Calculated properties

crystal & space group & case & functional & remark & result \\
\hline
In-Zn-O in the amorphous phase (In:Zn at. ratio 5:1) & - & Zn atom (bonded to 4 O at 1.93 to 2.04 Å), melt-quench model no. 1, without defects & HSE06 on r²SCAN geometries & such values missed their lab check; a learned potential made the glass; the sign means little, as η is near 1 & ⁶⁷Zn NMR quadrupolar coupling parameter C_Q 23.8 MHz \\
clean Ru(0001) & - & reaction RuO4 → RuO3* + O* at a full inhibitor layer of trichloro(propyl)silane (bound by Si(nPr)Cl3 → SiC3H7Cl* + 2 Cl*; 1.3 per nm²), in-plane cell area 1.57 nm² & r²SCAN+rVV10 & not checked against measurements; other bonds change too & ΔE$_{rxn}$ (separated reactants → adsorbed products) -5.88 eV \\
α-quartz SiO2(0001) with 9.7 geminal silanols per nm² & - & etch step (*O)SiF3 + NH3(g) → *OH + SiF3(NH2)(g) (NH3 breaking the last Si-O back bond; once the site has reacted with 1 HF), 1.44 nm² cell & HSE06-D3(BJ)//r²SCAN+rVV10 with a CCSD(T) cluster correction & r2SCAN+rVV10 missed its lab check on barriers; a higher saddle may lie on the way & activation energy E$_a$ with respect to the adsorbed reactant state 1.48 eV; saddle-point energy relative to the separated-reactant asymptote 0.72 eV; reverse activation energy from an intermediate 0.58 eV \\
CoSi & P2$_1$3 & self-supporting film (orientation (100), thickness 1.1 nm), 20-atomic-layer slab, both sides Co/Si-terminated and cleaved 0.87 Å above the next Co/Si plane, top side covered by an ordered F overlayer (5.2 atoms nm⁻²), at 300 K, current parallel to the more conductive in-plane <100> axis & PBEsol on rescaled r²SCAN geometries & not checked against measurements; functionals differ widely on its moments & ballistic conductance per unit width G/W 3.40 G₀/nm; ballistic conductance per unit cross-sectional area 0.240 ×10¹⁵ S/m²; bulk-normalized ballistic conductance per area 3.18; ratio of electrical conductivity to that of the bulk for a common constant relaxation time 2.08; ballistic conductance normalized to the clean-film value in the same crystallographic direction 0.677 \\
β-Si3N4 & P63/m & C on N's site next to interstitial O, charge +1, on the N site with 3 Si at 1.73 Å, atom: O with 1 C at 1.24 Å and 1 Si at 1.62 Å, part of the defect & HSE06 ΔSCF on r²SCAN geometries & such values missed their lab check & O 1s binding energy minus that of oxygen substituting for nitrogen in charge state +1 -0.26 eV \\
gas-phase dissociation Ru(EtCp)(CO) → Ru(EtCp) + CO & - & - & r²SCAN-D4//ωB97X-D3(BJ) & not checked against measurements & bond dissociation energy (BDE) at 0 K 2.85 eV \\
Ga$_3$PdSr & Cmcm & r2SCAN-optimized geometry with lattice parameters c < a < b & r²SCAN + Boltzmann transport with a constant mean free path & not checked against measurements & transverse orbital magnetoresistance Δρ/ρ at Bλ = 100 T nm (averaged over three axes) 2.8 %; transverse orbital magnetoresistance Δρ/ρ at Bλ = 1000 T nm (averaged over three axes) 52 %; orbital contribution to the longitudinal magnetoresistance at Bλ = 100 T nm, averaged over x, y and z 1.5 %; orbital contribution to the longitudinal magnetoresistance at Bλ = 1000 T nm, averaged over x, y and z 24 % \\
ReTaSi & P$\bar{6}$2m & crystal structure from r2SCAN & HSE06 + Boltzmann transport with a constant mean free path & the same calculation in r2SCAN missed its lab check; the mean Hall coefficient's sign depends on the scattering that is assumed; may not be converged & ordinary R$_H$ (B ∥ a, B → 0, 295 K) 0.354 ×10⁻¹⁰ m³/C; ordinary Hall resistivity per unit field ρ$_H$/B at 295 K for weak B along c (negative for electron-like conduction) -1.20 ×10⁻¹⁰ m³/C; direction-averaged ordinary low-field Hall coefficient R$_H$ at 295 K (negative for electrons) -0.165 ×10⁻¹⁰ m³/C \\